| Formula | Space group | Case | Method | Result |
|---|---|---|---|---|
| VNbO5 | P4/nmm | - | PBEsol+U+D3(BJ)-ATM | hole mass (harmonic mean over directions) 2.249 m_e; shear modulus (Hill average) 33.90 GPa; Young's modulus (Hill average) 86.28 GPa; elastic constant C11 195.6 GPa; elastic constant C12 95.27 GPa |
| Pd5InP | P4/mmm | - | hybrid DFT (HSE06) | density of states within about 0.2 eV of the Fermi level 0.146 states/eV per atom |
| V3Mo3Sn2 | R32 | - | hybrid DFT (HSE06) | energy of formation -0.1 eV per atom |
| Ba3Bi2Se6 | R-3m | on the lattice of Sr3Bi2Se6 | r2SCAN+rVV10 | lowest optical phonon at the zone centre (negative if imaginary) 30.30 cm⁻¹ |
| MgCdGe2As4 | I-4 | - | hybrid DFT (HSE06) | calculated smallest direct gap 1.025 eV |
| Pb4SeS2Te | C2/m | - | DFT-PBEsol | bulk modulus 54 GPa |
| Ta5Pb | Cmmm | - | DFT-PBEsol | volume 18 Å³ per atom |
| V2Se | P4/nmm | - | rVV10 | density of states within about 0.2 eV of the Fermi level 0.869 states/eV per atom |